Calculated properties

compound  symmetry  case  functional  remark  result
borosilicate glass with a 4:15 molar ratio of boron to silicon (model composition Si$_{30}$B$_8$O$_{72}$)  -  reaction B-O + NH3 → B-NH2 + H-O of one molecule with one B-O bond, at a single typical bond 1.36 Å long, where the attacked boron has 3 B–O bonds and the leaving oxygen has 1 O–B and 1 O–Si bonds 125° apart  rev-vdW-DF2 on r2SCAN+rVV10 geometries  not checked against measurements; the glass is a bond-switching model  energy of the molecule beside the bond before it reacts (relative to the free gas and the empty glass) -0.84 eV
a-HfO$_2$/a-SiO$_2$ between TiN(001) electrodes with 1.7 extra O atoms per nm²  -  Si atom (bonded to 4 O at 1.63 to 1.67 Å; 2.3 Å from the defect's centre; 3.5 Å into the amorphous SiO2 from the electrode's outer plane) at interstitial H (2.3 Å into the amorphous SiO2 from the electrode's outer plane) in a stack  r2SCAN ΔSCF  atoms' shifts narrowly missed their lab check; one small model of the interface; the oxide's binding energies are probably too high  core-level Si 2p binding energy (from the Fermi level, calibrated to one measured line) 104.17 eV
IrAl  Pm$\bar{3}$m, No. 221  glide on (110) with slip vector 1/2[1$\bar{1}$1], normal strain of +3% across the plane (positive = tensile), σ$_⊥$ held at the resulting value and its work included  DFT (r2SCAN)  not checked against measurements  greatest restoring stress (relaxed only along the normal) 7.84 GPa; fault energy after the whole slip (relaxed only along the normal) 1014 mJ/m²
gas-phase dissociative ionization e⁻ + SnMeBr2 → SnBr2 + CH3⁺ + 2 e⁻  -  -  PBE0-D3(BJ)//ωB97X-D3(BJ)  not checked against measurements  thermochemical threshold energy at 0 K 11.02 eV
Si  Fd-3m  in shear on (110) along [001], other stresses relaxed  DFT (r2SCAN)  -  volume change (at 21% shear strain) -0.4 %; volume change (at 24.5% shear strain) -0.9 %; volume change (at 28% shear strain) -1.0 %; volume change (at 31.5% shear strain) -1.1 %; volume change (at 33.2% shear strain) -1.1 %; volume change (at 35% shear strain) -21.3 %
2H-WSe2  P63/mmc  Cl on Se's site  hybrid DFT (HSE06)  not converged with the cell's size; this method missed its lab check on levels  zero phonon line (hole capture at charge 0) 1.20 eV; relaxation energy (hole capture at charge 0) 0.20 eV; mean phonon energy (hole capture at charge 0) 20 meV; lower bound on the Huang Rhys factor (hole capture at charge 0) 10.0; classical barrier to nonradiative capture (hole capture at charge 0) 1.22 eV; emission peak if radiative (hole capture at charge 0) 1.00 eV
the reaction CHNH2* → CNH2* + H* on Si-terminated tetragonal WSi2(112)  -  -  harmonic transition-state theory on r2SCAN+rVV10//rev-vdW-DF2  the same calculation in rev-vdW-DF2 missed its lab check on barriers; the surface itself rearranges  log10 of the forward rate constant in s⁻¹ (200 °C) 3.3; log10 of the forward rate constant in s⁻¹ (300 °C) 5.1; log10 of the forward rate constant in s⁻¹ (400 °C) 6.3
HfO2  Pca21  C on O's site next to Ti on Hf's site, charge -2, at a 4-fold site of O, C1 symmetry, local vibrational mode: the only one, mainly a stretch of Ti-C  DFT (r2SCAN)  its lab check passed, but had no case like this  harmonic wavenumber 896 cm-1; harmonic wavenumber (¹³C in place of ¹²C at the defect's C) 868 cm-1; harmonic wavenumber (⁴⁶Ti in place of ⁴⁸Ti at a Ti 1.86 Å from the defect's C) 897 cm-1
dissociative electron ionisation of an isolated ZrH$_3$ molecule into ZrH$_2$⁺, atomic hydrogen and 2 outgoing electrons  -  -  CCSD(T)//ωB97X-D3(BJ)  not checked against measurements  thermochemical threshold energy at 0 K 10.12 eV
gas-phase reaction LaCl3(NCMe) → LaCl3 + MeCN  -  NCMe: acetonitrile  ωB97M(2)//PBE0-D3(BJ)  not checked against measurements  bond dissociation enthalpy at 298 K 108.4 kJ/mol
InGaZnO$_4$ (amorphous, quench rate = 3 K/ps)  -  O atom (bonded to 1 In, 1 Ga and 2 Zn; 2.76 Å from the defect) at an O vacancy (charge +2; the missing O was bonded to 1 In, 1 Ga and 2 Zn; nearest metals Zn at 2.1 Å, Zn at 2.3 Å, In at 2.5 Å, Zn at 3.0 Å and Ga at 3.1 Å)  DFT (r2SCAN)  such values missed their lab check; a learned potential made the glass; includes a lasting rearrangement of the glass  quadrupole coupling C_Q of ¹⁷O -2.26 MHz; field-gradient asymmetry η 0.70
ZnO  -  vacancy-F pair (V$_{Zn}$–F$_{O}$), lowest-energy structure taken separately for each charge  hybrid DFT (HSE06)  not checked against measurements  transition level above valence band (+1/0) 0.40 eV; pressure coefficient of the transition level's height above the valence band (+1/0) -21 meV/GPa; pressure coefficient of the transition level's depth below the conduction band (+1/0) 37 meV/GPa
interstitial H near the monoclinic HfO$_2$(001)/amorphous SiO$_2$ interface  -  0.9 Å from interface 1 in a-SiO$_2$, bonded to 1 O for q = +1 and to 1 Si for q = -1  hybrid DFT (HSE06)  one site in one model; the H stays a proton, with its electrons on the stack's own atoms; this method missed its lab check  effective correlation energy U (charge 0) -3.14 eV
gaseous ReO(OH)⁺  -  quartet, cation of: hydroxooxorhenium  r2SCAN-D4//ωB97X-D3(BJ)  the doublet is spin-contaminated, so the true gap may differ much  electronic energy of the doublet relative to the quartet 0.46 eV
pair of neutral B and Sb atoms in vacuum  -  lowest-lying state found, central collision (b = 0), energy in the centre-of-mass frame  scalar-relativistic ωB97M-V  not checked against measurements  distance of closest approach (at 1000 eV) 0.4026 Å; distance of closest approach (at 3000 eV) 0.2544 Å
a single Cu adatom on Cu(111) with Au in a quarter of its top layer  -  -  DFT-PBEsol  not checked against measurements; the added element's arrangement is assumed  hopping diffusion barrier in the easiest direction 0.271 eV
pair of neutral Fe and Tl atoms in vacuum  -  lowest-lying state found, central collision (b = 0), energy in the centre-of-mass frame  scalar-relativistic MP2  not checked against measurements; lacks spin-orbit coupling, which matters here; less sure, as one determinant describes the pair poorly  distance of closest approach (at 3 eV) 1.937 Å; distance of closest approach (at 10 eV) 1.692 Å; distance of closest approach (at 30 eV) 1.440 Å
amorphous In-Ga-Zn-O (In:Ga:Zn = 3:2:1)  -  In atom (bonded to 5 O; 2.98 Å from the defect) at an O vacancy (charge +2; the missing O was bonded to 2 In and 2 Ga; nearest metals In at 2.2 Å, Ga at 2.2 Å, Ga at 2.3 Å, In at 2.4 Å and In at 3.0 Å)  LAK on r2SCAN geometries  such values missed their lab check, which had only other elements; a learned potential made the glass; includes a lasting rearrangement of the glass; the sign means little, as η is near 1  quadrupole coupling C_Q of ¹¹⁵In 266 MHz
N/Mo(110)  -  adsorbate density 10.7 N nm⁻² (6/cell), lowest-energy position of the weakest-bound atom, remaining adsorbates on the surface  rev-vdW-DF2  -  height of N above the clean surface's top atoms 0.07 Å; distance from N to the nearest Mo 1.91 Å; distance from N to the nearest other N of the layer 2.64 Å; Bader charge of N -1.37 e
Ir  Fm$\bar{3}$m, No. 225  substitutional In (Ir site) at the 1/2⟨110⟩ dislocation of 60° character, Burgers vector b = 1/2⟨110⟩, ξ = ⟨110⟩, glide on (111), linear defect density of 1 per 8.1 Å  DFT-PBEsol  -  distance from In to its nearest atom (in the bulk) 2.73 Å; Löwdin charge of In (in the bulk) -0.73 e
the reaction Al(EtCp)Cl2* → Al(EtCp)Cl* + Cl* on Al/Ni-terminated NiAl(110)  -  -  optB88-vdW//rev-vdW-DF2  this method puts whole depositions too far uphill  reaction energy (each species adsorbed separately) 0.27 eV
interstitial H in amorphous Ga-Zn oxide (Ga:Zn = 5:1)  -  174-atom sample no. 3, Fermi level at the conduction band minimum, against ½H2  DFT (r2SCAN)  a learned potential made the glass; not checked against measurements  formation energy at the most stable site (charge +1) -0.61 eV; formation energy at the most stable site (charge -1, counting only the hydride at -1) 0.28 eV
layered hexagonal AlN co-doped with 25 cat% Mg and 12.5 cat% Ta, held flat  -  Al$_{30}$Mg$_{12}$Ta$_6$N$_{48}$ SQS supercell, one configuration, coherent with wurtzite (0001) at -1% biaxial strain  r2SCAN+rVV10  -  mean Bader charge of Al 2.52 e; mean Bader charge of Ta 2.51 e; mean Bader charge of Mg 1.69 e; mean Bader charge of N -2.31 e
m-phase HfO$_2$(010) film between TiN(001) contacts with 3.7 added oxygen atoms per square nanometer  -  O atom (bonded to 3 Hf at 2.00 to 2.08 Å; 3.1 Å from the defect's centre; 4.4 Å into the monoclinic HfO2(010) from the electrode's outer plane) at interstitial O (1.7 Å into the monoclinic HfO2(010) from the electrode's outer plane) in a stack  PBEsol ΔSCF on r2SCAN geometries  atoms' shifts narrowly missed their lab check; one small model of the interface; includes a wider rearrangement of the stack; the oxide's binding energies are probably too high  core-level O 1s binding energy (from the Fermi level, calibrated to one measured line) 530.80 eV
zinc-blende GaAs  F-43m  interstitial Mo, neutral  DFT-PBEsol  from a small supercell, whose images affect the defect strongly; the force constants are rough  on-site force constant of Mo (in any direction) 10.2 eV/Å²
amorphous In-Ga-Zn oxide (In:Ga:Zn = 2:1:3)  -  In atom (bonded to 5 O; 3.13 Å from the defect) at an O vacancy holding one H (charge +1; as H on metal; the missing O was bonded to 1 In and 2 Zn; nearest metals Zn at 2.0 Å, Zn at 2.2 Å, In at 2.5 Å, Zn at 3.0 Å and In at 3.1 Å)  LAK on r2SCAN geometries  such values missed their lab check, which had only other elements; a learned potential made the glass  quadrupole coupling C_Q of ¹¹⁵In -279 MHz
OH⁻ + ScH$_2$ fragmentation channel in DEA to gaseous ScH$_2$(OH)  -  -  ωB97M-V//ωB97X-D3(BJ)  not checked against measurements  thermochemical threshold energy at 0 K 3.85 eV
pair of neutral Be and Cd atoms in vacuum  -  lowest unrestricted SCF solution located  scalar-relativistic r2SCAN  -  net number of unpaired spins (1.5 Å apart) 2; net number of unpaired spins (1.6 Å apart) 2; net number of unpaired spins (1.8 Å apart) 2; net number of unpaired spins (2.2 Å apart) 0.00; net number of unpaired spins (2.4 Å apart) 0.00; net number of unpaired spins (2.6 Å apart) 0.00
gas-phase dissociative electron attachment e⁻ + ZrMeF → ZrMe + F⁻  -  -  ωB97M-V//ωB97X-D3(BJ)  not checked against measurements; a ground state's spin is unsure  thermochemical threshold energy at 0 K 3.31 eV
monolayer GaSe-type AlS on a polar monolayer of CuInP2S6  -  √3×√3 on 1×1 cells, rotated by 30°, the polar layer strained to fit, the polar layer's dipole away from GaSe-type AlS, which lies on its side without the Cu  HSE06 on r2SCAN+rVV10 geometries  not checked against measurements  calculated band gap 2.33 eV
gas-phase dissociation Si(nBu)F2 → SiF2 + nBu  -  -  r2SCAN-D4//ωB97X-D3(BJ)  not checked against measurements  bond dissociation energy at 0 K 1.77 eV
V8C7  P4332  -  RPBE//rev-vdW-DF2  not checked against measurements  harmonic enthalpy of formation at 298 K -0.547 eV/atom